Calculated properties

Formula	Space group	Case	Functional	Remark	Result
monoclinic HfO2	-	F in an interstitial position next to a S dopant on an O site, charge 0, spin 1/2, on the O site with 3 Hf at a mean 2.08 Å, about C1 symmetry, nucleus: O with 3 Hf at 2.11 to 2.14 Å and 1 S at 2.24 Å, 2.24 Å from the atom with the most spin	HSE	this charge is never the stable one	integrated p spin density inside the atomic PAW sphere 0.218 electrons
the gas-phase dissociative electron attachment e⁻ + Ta(NtBu)Br → TaBr + NtBu⁻	-	-	CCSD(T)//ωB97X-D3(BJ)	not checked against measurements; includes a large, rough spin-orbit shift; a ground state's spin is unsure	thermochemical reaction threshold ΔE(0 K) 5.80 eV
F_i defect in an MIM stack, Ru(0001)/a-Al2O3/Ru(0001)	-	3.5 Å into the electrode, measured from interface 2, 10.5×10¹³/cm²	r²SCAN	one site in one model; only its sign was checked against measurements	shift in electron barrier height (positive if the EWF increases) -0.06 eV
the aqueous equilibrium [Co(H2O)6]²⁺ + C7H5O2⁻ ⇌ [Co(C7H5O2)(H2O)5]⁺ + H2O	-	ligand, in any protonation state: benzoate	r2SCAN-D4/SMD//B3LYP-D4 with 12 explicit outer waters	the same calculation in ωB97M-V/SMD missed its lab check; the method's mean absolute error on like measurements is 2.9 log units	log10 of the stability constant at 25 °C 5.3
reaction SiH3CH3* → CH3* + SiH3* on Ni-terminated δ-Ni2Si(100) (axes b < a < c) precovered with 2.9 CH2CHCH2 per nm²	-	A = 1.05 nm²	harmonic transition-state theory on RPBE//rev-vdW-DF2	the barrier may be too high, as the path starts above the reactants' lowest state; the layer rearranges into a higher form than its reference, and a lower one may exist; an earlier saddle may be higher	log10 of the probability of reaction per impinging gas molecule at 300 °C, provided the layer does not block it -16.3
InAl3P4	P-43m	Ba on In's site, an ordered alloy	DD-RSH-CAM	a further charge may be stable; this method missed its lab check	minimum stable charge state -1 e
InGaZnO4 with an amorphous structure	-	reaction Zn-O + HBr → Zn-Br + H-O of one molecule with one Zn-O bond, single representative site, bond length 1.98 Å, nearest neighbors 4 O for the attacked Zn and 3 Zn and 1 In for the leaving O, whose other bonds lie at 86°, 109° and 114° to the breaking bond	r2SCAN+rVV10	this method missed its lab check on reaction energies; a learned potential made the glass; other bonds change too; the search is unsure in glasses with a metal; the molecule falls apart with no barrier; the attacked bond doesn't fully break; includes a lasting rearrangement of the glass	reaction energy ΔE referenced to the isolated molecule and the bare glass, negative if favorable 1.08 eV
Ga–O bond rupture by aqueous HF attack on gallium silicate modeled as the [Ga(OH)3–OSi(OH)3]⁻ cluster	-	3 addl. explicit H2O, 1 M etchant, alt. path (not lowest found), ligand association at the metal first	r2SCAN-D4/SMD//B3LYP-D4	this method missed its lab check; the metal has fewer neighbors than in many solids, so may react far more easily than its film; the metal may hold too few waters; ωB97M-V's barriers on metals are below measured ones; forms with a further bridge, which can be much lower, were left out	ΔG‡ at 25 °C (maximum rise in G from the reactants or any prior minimum) 46.0 kJ/mol